Computed values

| Compound | Case | Functional | Remark | ΔΦ$_{B}$,n (> 0 when the effective work function increases) [eV] |
|---|---|---|---|---|
| C on O's site in a stack of monoclinic HfO$_{2}$(001) between Ti$_{3}$AlC(001) electrodes | 1.5 Å from the electrode's outer plane at interface 1, at a site bonded to 2 Hf + 1 Ti, 7.5×10¹³ per cm² | LAK | one site in one model; the defect moves or rebonds away from this site; only its sign was checked against measurements | 0.19 |
| O_i in an a-Al$_{2}$O$_{3}$ stack with TaN(001) electrodes on both sides | 1.9 Å from the electrode's outer plane at interface 1, 8.0×10¹³ per cm² | r2SCAN meta-GGA | one site in one model; another form of the defect shifts it differently; only its sign was checked against measurements | 0.57 |
| Ti vacancy in a stack of monoclinic ZrO2(010) between TiN(001) electrodes | in the electrode's outer plane at interface 1, at a site bonded to 5 N + 1 O, 9.2×10¹³ per cm² | LAK | one site in one model; includes a wider rearrangement of the stack; another form of the defect shifts it differently; the oxide holds a little charge at the Fermi level; only its sign was checked against measurements | 0.03 |
| W on Si's site in a stack of amorphous SiO2 between W(110) electrodes with 1.8 more O per nm² | 2.2 Å from the electrode's outer plane at interface 1, at a site bonded to 4 O, 8.8×10¹³ per cm² | r2SCAN meta-GGA | one site in one model; the defect moves or rebonds away from this site; includes another atom's leaving its site; includes a wider rearrangement of the stack; another form of the defect shifts it differently; only its sign was checked against measurements | 0.27 |
| extra O atom at an interstitial site in an Mo(110)/a-Al$_{2}$O$_{3}$/Mo(110) sandwich | 3.3 Å inside the electrode from interface 1, 8.9×10¹³ per cm² | LAK | one site in one model; only its sign was checked against measurements | -0.05 |
| N_i in a supercell of a-HfO$_{2}$ between TaN(001) electrode slabs with an added 4.8 O per nm² | 1.6 Å from the electrode's outer plane at interface 1, 8.0×10¹³ per cm² | LAK | one site in one model; another form of the defect shifts it differently; only its sign was checked against measurements | 0.07 |
| interstitial O in a stack of amorphous HfO2 and amorphous SiO2 between TiN(001) electrodes with 1.7 more O per nm² | 2.0 Å from the electrode's outer plane at interface 1 (with the amorphous HfO2), 8.6×10¹³ per cm² | r2SCAN meta-GGA | one site in one model; the defect moves or rebonds away from this site; includes a wider rearrangement of the stack; only its sign was checked against measurements | 0.38 |
| C-for-O substitution in the Ru(0001)/a-SiO$_{2}$/Ru(0001) stack (excess O: 1.1 nm⁻²) | 1.1 Å from the electrode's outer plane at interface 1, at a site bonded to 1 Ru + 1 Si, 10.5×10¹³ per cm² | DFT (PBEsol) | one site in one model; the defect moves or rebonds away from this site; only its sign was checked against measurements | -0.10 |
| an O vacancy in a stack of amorphous HfO2 between Pt(111) electrodes | 2.1 Å from the electrode's outer plane at interface 2, at a site bonded to 2 Hf + 1 Pt, 9.9×10¹³ per cm² | HSE06 hybrid DFT | one site in one model; run without spin; only its sign was checked against measurements | 0.02 |
| H substituting for O in a stack of monoclinic HfO$_{2}$(010) sandwiched between Mo(110) electrodes with 5.6 extra O atoms/nm² | 1.8 Å from the electrode's outer plane at interface 1, at a site bonded to 2 Hf + 1 Mo, 9.4×10¹³ per cm² | HSE06 hybrid DFT | one site in one model; only its sign was checked against measurements | -0.10 |
| interstitial N in a stack of amorphous HfO2 between TiN(111) electrodes with 5.2 more O per nm² | 1.6 Å from the electrode's outer plane at interface 1, 8.6×10¹³ per cm² | LAK | one site in one model; the defect moves or rebonds away from this site; includes a wider rearrangement of the stack; the oxide holds a little charge at the Fermi level; only its sign was checked against measurements | -0.11 |
| Al on Hf's site in a stack of amorphous HfO2 between W(110) electrodes with 6.2 more O per nm² | 3.1 Å from the electrode's outer plane at interface 1, in the amorphous HfO2, at a site bonded to 7 O, 8.8×10¹³ per cm² | DFT (PBEsol) | one site in one model; includes a wider rearrangement of the stack; only its sign was checked against measurements | 0.14 |
| an O vacancy in a stack of orthorhombic Hf0.5Zr0.5O2 between W(001) electrodes with 6.0 more O per nm² | 3.9 Å from the electrode's outer plane at interface 2, in the orthorhombic Hf0.5Zr0.5O2, at a site bonded to 2 Hf + 1 Zr, 7.5×10¹³ per cm² | LAK | one site in one model; includes a wider rearrangement of the stack; only its sign was checked against measurements | 0.02 |
| N vacancy in a stack of orthorhombic Hf0.5Zr0.5O2 between TiN(111) electrodes with 5.6 more O per nm² | 1.1 Å inside the electrode from interface 1, at a site bonded to 6 Ti, 6.3×10¹³ per cm² | DFT (PBEsol) | one site in one model; the oxide holds a little charge at the Fermi level; only its sign was checked against measurements | 0.01 |
| O vacancy in amorphous ZrO$_{2}$ stack with Pt(111) electrodes | 2.1 Å from the electrode's outer plane at interface 1, at a site bonded to 1 Pt + 3 Zr, 9.9×10¹³ per cm² | DFT (PBEsol) | one site in one model; includes a wider rearrangement of the stack; only its sign was checked against measurements | -0.25 |
| La substituting for Si in a stack of amorphous SiO$_{2}$ sandwiched between Mo(110) electrodes, with 1.8 nm⁻² of excess O | 3.9 Å from the electrode's outer plane at interface 1, in the amorphous SiO2, at a site bonded to 4 O, 8.9×10¹³ per cm² | DFT (PBEsol) | one site in one model; the defect moves or rebonds away from this site; includes a wider rearrangement of the stack; only its sign was checked against measurements | 0.49 |
| N substituting for O in amorphous Al$_{2}$O$_{3}$ sandwiched between Pt(111) electrodes | 1.1 Å from the electrode's outer plane at interface 1, at a site bonded to 2 Al + 1 Pt, 9.9×10¹³ per cm² | DFT (PBEsol) | one site in one model; the defect moves or rebonds away from this site; includes a wider rearrangement of the stack; another form of the defect shifts it differently; only its sign was checked against measurements | 0.03 |
| Si substituting for Al in a stack of amorphous Al$_{2}$O$_{3}$ sandwiched between W(110) electrodes, with 6.2 nm⁻² of excess O | 3.1 Å from the electrode's outer plane at interface 1, in the amorphous Al2O3, at a site bonded to 4 O, 8.8×10¹³ per cm² | r2SCAN meta-GGA | one site in one model; only its sign was checked against measurements | -0.20 |
| C_O substitution in the TiN(001)/amorphous Ta$_{2}$O$_{5}$/TiN(001) sandwich containing 5.2 extra O per nm² | in the electrode's outer plane at interface 1, at a site bonded to 1 Ta + 1 Ti, 8.6×10¹³ per cm² | DFT (PBEsol) | one site in one model; the defect moves or rebonds away from this site; includes a wider rearrangement of the stack; only its sign was checked against measurements | 0.02 |
| O substituting for N in a stack of amorphous SiO$_{2}$ sandwiched between TaN(001) electrodes, with 4.0 nm⁻² of excess O | 3.5 Å inside the electrode from interface 2, at a site bonded to 6 Ta, 8.0×10¹³ per cm² | HSE06 hybrid DFT | one site in one model; the defect moves or rebonds away from this site; only its sign was checked against measurements | -0.04 |
| nitrogen vacancy in an O-excess (1.7 nm⁻²) stack of amorphous SiO$_{2}$ between TiN(001) electrodes | 4.2 Å inside the electrode from interface 1, at a site bonded to 6 Ti, 8.6×10¹³ per cm² | DFT (PBEsol) | one site in one model; only its sign was checked against measurements | 0.00 |
| N_i in an a-Al$_{2}$O$_{3}$ stack with TiN(001) electrodes on both sides | 1.7 Å from the electrode's outer plane at interface 1, 8.6×10¹³ per cm² | HSE06 hybrid DFT | one site in one model; includes a wider rearrangement of the stack; another form of the defect shifts it differently; only its sign was checked against measurements | 0.49 |
| Si substituting for Hf in amorphous HfO$_{2}$ sandwiched between Ru(0001) electrodes | 3.0 Å from the electrode's outer plane at interface 1, at a site bonded to 5 O + 3 Ru, 10.5×10¹³ per cm² | LAK | one site in one model; includes another atom's leaving its site; includes a wider rearrangement of the stack; only its sign was checked against measurements | -0.72 |
| Mg substituting for Al in amorphous Al$_{2}$O$_{3}$ sandwiched between Ru(0001) electrodes | 2.4 Å from the electrode's outer plane at interface 1, at a site bonded to 3 O + 2 Ru, 10.5×10¹³ per cm² | HSE06 hybrid DFT | one site in one model; run without spin; only its sign was checked against measurements | 0.29 |